{"compound": "Ta5W4Ru", "space_group": "P4/mmm", "system": "(110) face, d_slab = 4.5 Å", "method": "SevenNet-0 (machine-learned potential)", "γ_surf [J m-2]": 2.48}
{"compound": "HgZn2S3", "space_group": "P3m1", "system": "(11-20) face, d_slab = 9.7 Å", "method": "r2SCAN+SOC", "remark": "doubtful: it includes the strain energy of another functional's geometry", "γ_surf [J m-2]": 0.36}
{"compound": "B19 MoRh", "space_group": "Pmma", "system": "(100) face, d_slab = 6.6 Å", "method": "HSE03", "remark": "doubtful: it includes the strain energy of another functional's geometry", "γ_surf [J m-2]": 2.70}
{"compound": "ilmenite NiTiO3", "space_group": "R-3", "system": "(11-20) face, d_slab = 10.0 Å", "method": "rigid-ion Morse (force field)", "remark": "not the ground state", "γ_surf [J m-2]": 1.79}
{"compound": "La2PdNiSb2", "space_group": "P-6m2", "system": "(11-20) surface, 6.7 Å film", "method": "r²SCAN", "γ_surf [J m-2]": 1.13}
{"compound": "orthorhombic CoSe2", "system": "(010) face, d_slab = 14.3 Å", "method": "HSE", "remark": "doubtful: it includes the strain energy of another functional's geometry", "γ_surf [J m-2]": 0.28}
{"compound": "YIr2O6", "space_group": "P-31m", "system": "(11-20) face, d_slab = 10.4 Å", "method": "r²SCAN", "remark": "not the ground state", "γ_surf [J m-2]": 1.58}
{"compound": "WCu4Al3", "space_group": "P4/mmm", "system": "(110) face, d_slab = 3.9 Å", "method": "HSE", "remark": "doubtful: it includes the strain energy of another functional's geometry", "γ_surf [J m-2]": 1.30}
{"compound": "Cs2AgCuBr6", "space_group": "I4/mmm", "system": "(100) surface, 3.7 Å film", "method": "MACE-MPA-0 (machine-learned potential)", "γ_surf [J m-2]": 0.10}
{"compound": "CaMnFeSi2", "space_group": "I-4m2", "system": "(100) face, d_slab = 5.8 Å", "method": "r²SCAN", "γ_surf [J m-2]": 1.54}
{"compound": "Ta3MoN4", "space_group": "P2/m", "system": "(110) face, d_slab = 12.5 Å", "method": "GGA-PBEsol", "γ_surf [J m-2]": 2.43}
{"compound": "Ca2MgS3", "space_group": "Immm", "system": "(100) face, d_slab = 11.6 Å", "method": "r2SCAN+D3(BJ)", "γ_surf [J m-2]": 1.20}
{"compound": "CaNi4Sn2", "space_group": "I4/mcm", "system": "(101) face, d_slab = 10.9 Å", "method": "r2SCAN+rVV10+SOC", "remark": "doubtful: it includes the strain energy of another functional's geometry", "γ_surf [J m-2]": 1.58}
{"compound": "K2LaReN4", "space_group": "I-4", "system": "(100) face, d_slab = 12.1 Å", "method": "GGA-PBEsol", "γ_surf [J m-2]": 0.24}
{"compound": "Sr2ScBiO6", "space_group": "R-3", "system": "(11-20) face, d_slab = 8.7 Å", "method": "r²SCAN", "γ_surf [J m-2]": 1.23}
{"compound": "CaPdPtGe2", "space_group": "I-4m2", "system": "(100) face, d_slab = 6.4 Å", "method": "HSE", "remark": "doubtful: it includes the strain energy of another functional's geometry", "γ_surf [J m-2]": 0.95}
{"compound": "In4AlP5", "space_group": "I-4m2", "system": "(100) surface, 6.1 Å film", "method": "PET-OMAD-S (machine-learned potential)", "γ_surf [J m-2]": 0.79}
{"compound": "Pb4Cd2S3Se3", "space_group": "C2/m", "system": "(010) face, d_slab = 18.5 Å", "method": "MS1", "remark": "doubtful: it includes the strain energy of another functional's geometry", "γ_surf [J m-2]": 0.34}
{"compound": "Zr4AuIn3", "space_group": "P4/mmm", "system": "(110) face, d_slab = 4.4 Å", "method": "r2SCAN+D3(BJ)", "γ_surf [J m-2]": 1.64}
{"compound": "9R Cu", "system": "(0001) face, d_slab = 12.4 Å", "method": "r²SCAN", "γ_surf [J m-2]": 1.58, "experiment": "Cu (Fm-3m): mean surface energy = 1.725 J/m² (crystal-vapor)"}
{"compound": "In2HfO5", "space_group": "Cmcm", "system": "(001) face, d_slab = 5.4 Å", "method": "MACE-MPA-0+D3(BJ) (machine-learned potential)", "γ_surf [J m-2]": 1.40}
{"compound": "NaBeP", "space_group": "P4/nmm", "system": "(100) surface, 13.1 Å film", "method": "r2SCAN+D4", "remark": "doubtful: it includes the strain energy of another functional's geometry", "γ_surf [J m-2]": 0.69}
{"compound": "Hf2TiSi2", "space_group": "P4/mbm", "system": "(100) face, d_slab = 10.1 Å", "method": "SevenNet-0 (machine-learned potential)", "γ_surf [J m-2]": 2.44}
{"compound": "YPd5Al2", "space_group": "I4/mmm", "system": "(100) surface, 8.2 Å film", "method": "r²SCAN", "γ_surf [J m-2]": 1.62}